Calculated properties

1. hydroxylated α-cristobalite SiO$_2$(101) (single silanols, 4.9 OH/nm²), reaction O-Zr(NEtMe)3* + H2O + H2O → O-Zr(NEtMe)2(OH)* + HNEtMe + H2O (co-reactant's ligand exchange; following O-H* + Zr(NEtMe)4 → O-Zr(NEtMe)3* + HNEtMe; the grafted Zr is bonded to one O and one OH of the surface), 1.63 nm² cell: rev-vdW-DF2//r²SCAN+rVV10 (remark: r2SCAN+rVV10 missed its lab check on barriers; a barrierless path may exist; other bonds change too) activation energy from the adsorbed state 0.39 eV, barrier height measured from the separated reactants -0.91 eV, back-reaction barrier from the surface-bound products 1.13 eV, overall E$_a$ (max. rise from any state to a later state, incl. desorption) 0.53 eV
2. β-phase Si$_3$N$_4$ (0001) surface functionalized with OH at 6.0 groups/nm² and NH at 6.0 groups/nm², etch step (*N)Si(OH)3 + H2O(g) → *NH + Si(OH)4(g) (H2O breaking the last Si-N back bond, with a neighbouring group of the surface as the proton's relay; once the site has reacted with 2 H2O), 1.50 nm² cell: HSE06-D3(BJ)//r²SCAN+rVV10 (remark: r2SCAN+rVV10 missed its lab check on barriers; the reference surface relaxed to a lower form; the surface is metastable, as it has a lower form) activation energy from the adsorbed state 1.81 eV, energy of the transition state with respect to the infinitely separated reactants 1.19 eV, energy barrier for the back reaction from the adsorbed product complex 1.88 eV
3. (110)-oriented silicon in which every top surface atom carries one F atom, etch step (*Si)(*SiF)SiF2 + F2(g) → (*Si)SiF3 + *SiF2 (F2 breaking the Si-Si chain bond; once the site has reacted with 1 F2), 1.25 nm² cell: r²SCAN+rVV10 (remark: this method missed its lab check on barriers; a lower path may exist; for an etchant aimed at that atom, though a free one may go elsewhere) activation energy from the adsorbed state 0.05 eV, energy of the transition state with respect to the infinitely separated reactants -0.12 eV, overall reaction barrier, taken as the greatest climb from any state to one after it 0.05 eV
4. clean (111) surface of germanium in its 2×2 adatom reconstruction, reaction GaCl3(g) → GaCl2* + Cl* (dissociative adsorption; GaCl2 goes to the Ge rest atom and Cl to the Ge adatom) at an adatom and the nearest rest atom (bare Ge and bare Ge), 1.66 nm² cell: RPBE//r²SCAN+rVV10 (remark: r2SCAN+rVV10 missed its lab check on barriers) activation energy from the adsorbed state 0.18 eV, E$_{TS}$ − E(separated reactants) -0.63 eV, reverse barrier 0.09 eV
5. hydroxylated monoclinic HfO2(-111), with 2.3 terminal OH, 2.3 bridging OH and 2.3 H2O per nm², reaction O-H* + Si2Cl6 → O-Si(SiCl3)Cl2* + HCl (first ligand exchange; SiCl3 = trichlorosilyl), 1.31 nm² cell: r²SCAN+rVV10 (remark: this method missed its lab check on barriers; other bonds change too; the saddle covers only part of the step) E$_a$ from an intermediate 0.32 eV, barrier height measured from the separated reactants -0.47 eV, barrier for the reverse step from an intermediate 1.13 eV, overall E$_a$ (max. rise from any state to a later state, incl. desorption) 0.85 eV
6. hydroxylated anatase TiO2(001), with 4.7 terminal OH per nm², reaction O-Ti(OiPr)3* → O-TiH(OiPr)2* + Me2C=O (β-hydride elimination; following O-H* + Ti(OiPr)4 → O-Ti(OiPr)3* + iPrOH; the grafted Ti is bonded to one O and one OH of the surface), 1.28 nm² cell: RPBE//r²SCAN+rVV10 (remark: not checked against measurements; the saddle may be that of another motion) ΔE‡ 2.41 eV, reverse barrier height with respect to the products in their adsorbed state 0.20 eV
7. H-covered InP(001)-2×2, reaction SiH4(g) + H* → SiH3* + H2(g) (exchange with a surface group; the molecule's H atom bonds to the surface group's H atom, and the rest of the molecule stays on the surface) at a surface P atom, one H on each dimer, 1.39 nm² cell: HSE06-D3(BJ)//r²SCAN+rVV10 (remark: not checked against measurements) activation energy from the adsorbed state 1.40 eV, E$_{TS}$ − E(separated reactants) 1.00 eV, reverse barrier height with respect to the products in their adsorbed state 1.26 eV, effective energy barrier including the desorption step (largest climb from any state to any later state) 1.40 eV
8. otherwise H-covered InN(0001), reaction H2(g) + Cl* → H* + HCl(g) (exchange with a surface group; the molecule's H atom bonds to the surface group's Cl atom, and the rest of the molecule stays on the surface) at a surface In atom, H on three top atoms in four, a neighbouring In bears H, 1.30 nm² cell: HSE06-D3(BJ)//r²SCAN+rVV10 (remark: not checked against measurements; no saddle was found) activation energy from the adsorbed state 1.56 eV